{"compound": "gaseous Zn(HCOO)(CH3)", "method": "ωB97X-D3(BJ)", "μ_tot [D]": 0.11}
{"compound": "HCl* → Cl* + H* on Al-terminated RuAl(100)", "method": "r2SCAN+rVV10//rev-vdW-DF2", "remark": "not checked against measurements", "energy change of the surface reaction, each species adsorbed on its own [eV]": -1.73}
{"compound": "reaction [Co(NH3)5(H2O)]³⁺ ⇌ [Co(NH3)5(OH)]²⁺ + H⁺ in aqueous solution", "method": "LC-ωPBE-D3(BJ)/SMD//B3LYP-D4 with no outer waters and a literature proton hydration energy", "remark": "the same calculation in ωB97M-V/SMD missed its lab check; the method's mean absolute error on like measurements is 4.1 log units", "pK_a at 25 °C": 4.5}
{"compound": "initial complex of Zn(C2H5)2 with AlI3 on the gas-phase ligand-exchange pathway to Zn(C2H5)I + Al(C2H5)I2", "system": "calculated as a singlet", "method": "ωB97X-D3(BJ)", "scissile Zn–C bond distance [Å]": 2.00, "Mayer bond order of the Zn–C bond broken in the reaction": 0.90, "scissile Al–I bond distance [Å]": 2.47, "Mayer bond order of the Al–I bond broken in the reaction": 1.12, "Zn–I separation for the bond created by the reaction [Å]": 3.08, "Mayer bond order of the Zn–I bond formed in the reaction": 0.16}
{"compound": "the gas-phase protolysis RuCp2 + CH3OH → Ru(CH3O)Cp + CpH", "method": "r2SCAN-D4//ωB97X-D3(BJ)", "remark": "the same calculation in ωB97M-V missed its lab check on transition metals' reaction enthalpies", "298 K reaction enthalpy [kJ/mol]": 237.6}
{"compound": "Y-doped polar orthorhombic HfO2 (Pca2₁) with Y on 12.5% of cation sites and charge-compensating vacancies on 3.12% of O sites", "system": "(001) growth plane, 0% biaxial strain, disorder represented by a single quasi-random Hf28Y4O62 supercell", "method": "PBEsol", "remark": "not checked against measurements", "unit-cell dimension a [Å]": 5.239, "cell length b [Å]": 5.055, "c-axis lattice constant [Å]": 5.106}
{"compound": "non-crystalline InGaZnO4", "system": "O atom (bonded to 2 In and 1 Ga; 2.43 Å from the defect) at interstitial H (charge -1; as a hydroxyl; nearest metals Ga at 2.5 Å, In at 2.6 Å, Zn at 2.8 Å, Zn at 2.9 Å and In at 3.1 Å)", "method": "r2SCAN", "remark": "such values missed their lab check; a learned potential made the glass; it may ionize in a larger cell; metals trap two of the electrons, and in HSE06 such forms are almost never as stable as charge +1", "nuclear quadrupole coupling constant C_Q of ¹⁷O [MHz]": 3.34, "asymmetry parameter η of the electric field gradient tensor": 0.58}
{"compound": "amorphous Al2O3 with 7.2 OH/nm²", "system": "reaction MoCl5 → MoCl4* + Cl* at a full inhibitor layer of hexafluoroacetylacetone (enol) (bound by Hhfac + OH* → C5HO2F6* + H2O; 2.7 per nm²), less one molecule per cell,, 1.11 nm² surface unit cell, gas-phase pressure of 10 Pa", "method": "transition-state theory on optB88-vdW//r2SCAN+rVV10", "remark": "not checked against measurements; one patch of a glass that a learned potential made; the slab has a lower form; with estimated vibrations", "decadic logarithm of the rate coefficient in s⁻¹ for reaction out of the adsorbed state at 400 °C": 7.1}
{"compound": "gas-phase ligand exchange between TiCl4 and BH3 to form TiHCl3 and BH2Cl", "method": "collision-limit rate theory on r2SCAN-D4//ωB97X-D3(BJ)", "remark": "not checked against measurements; no saddle was found, and the real rate may be far lower", "log10 of an upper limit on the rate constant (cm³ molecule⁻¹ s⁻¹) at 100 °C in the high-pressure limit": -19.5, "log10 of an upper limit on the rate constant (cm³ molecule⁻¹ s⁻¹) at 200 °C in the high-pressure limit": -17.0, "log10 of an upper limit on the rate constant (cm³ molecule⁻¹ s⁻¹) at 300 °C in the high-pressure limit": -15.3, "log10 of an upper limit on the rate constant (cm³ molecule⁻¹ s⁻¹) at 400 °C in the high-pressure limit": -14.2}
{"compound": "amorphous indium zinc oxide with an atomic In:Zn ratio of 1:1", "system": "Zn atom (bonded to 4 O; 2.92 Å from the defect) at interstitial H (charge -1; as H on metal; nearest metals In at 1.8 Å, Zn at 2.3 Å, Zn at 2.7 Å, Zn at 2.9 Å and Zn at 3.0 Å)", "method": "LAK on r2SCAN geometries", "remark": "such values missed their lab check; a learned potential made the glass; usually not the lowest form at this charge; includes a lasting rearrangement of the glass", "electric quadrupole interaction constant C_Q(⁶⁷Zn) [MHz]": 25.9}
{"compound": "amorphous gallium zinc oxide with an atomic Ga:Zn ratio of 1:2", "system": "Zn atom (bonded to 4 O; 3.73 Å from the defect) at an O vacancy holding one H (charge -1; as H on metal; the missing O was bonded to 1 Ga and 3 Zn; nearest metals Zn at 1.5 Å, Zn at 1.6 Å, Zn at 1.8 Å, Zn at 2.0 Å and Zn at 3.3 Å)", "method": "LAK on r2SCAN geometries", "remark": "such values missed their lab check; a learned potential made the glass; metals trap two of the electrons, and in HSE06 such forms are almost never as stable as charge +1", "electric quadrupole interaction constant C_Q(⁶⁷Zn) [MHz]": 12.2}
{"compound": "Mg-doped monoclinic HfO2 (P21/c) with Mg on 6.25% of cation sites and charge-compensating vacancies on 3.12% of O sites", "system": "σ = 0, single SQS configuration, Hf30Mg2O62", "method": "LDA", "remark": "not checked against measurements", "relative energy (polar Pca2_1 phase = 0) [meV per formula unit]": -50.6}
{"compound": "Zr5Ni4Al", "space_group": "P4/m", "system": "r2SCAN structure", "method": "LAK + Boltzmann transport with a constant mean free path", "remark": "the same calculation in r2SCAN missed its lab check", "ordinary Hall coefficient R_0 at 295 K in a weak field parallel to a (negative for electron-like carriers) [×10⁻¹⁰ m³/C]": 5.99, "ordinary Hall resistivity per unit field ρ_H/B at 295 K for weak B along c (negative for electron-like conduction) [×10⁻¹⁰ m³/C]": 1.01, "direction-averaged ordinary low-field Hall coefficient R_H at 295 K (negative for electrons) [×10⁻¹⁰ m³/C]": 4.33}
{"compound": "aqueous Si-O scission with H2O2 as the etching species (no O-O cleavage, Si(OSiH3)2F-OSiH3 cluster for SiO2)", "system": "associative attack at 1 molar etchant, with 3 more water molecules included explicitly", "method": "PBE0-D3(BJ)/SMD//B3LYP-D4", "remark": "this method missed its lab check", "Gibbs energy of activation at 25 °C taken as the largest increase from the reactants or any preceding minimum [kJ/mol]": 85.3, "log10 of the Eyring rate constant per bond (s⁻¹) at 25 °C and 1 M etchant": -2.1}
{"compound": "gas-phase dissociation SiH2(NEt2)2 → SiH(NEt2)2 + H", "method": "PBE0-D3(BJ)//ωB97X-D3(BJ)", "remark": "not checked against measurements", "D_0 [eV]": 3.72}
{"compound": "dissociation of adsorbed HN(CH3)2 into adsorbed CH3NHCH2 and an adsorbed H atom on Ni-terminated δ-Ni2Si(100) (axes b < a < c)", "method": "optB88-vdW//rev-vdW-DF2", "remark": "not checked against measurements", "energy change of the surface reaction, each species adsorbed on its own [eV]": 0.62}